Crystal	Symmetry	Theory	Shear elastic modulus [GPa]	Elastic modulus (E) [GPa]
Ga<sub>4</sub>Ce	No. 74	DFT-r2SCAN	43	106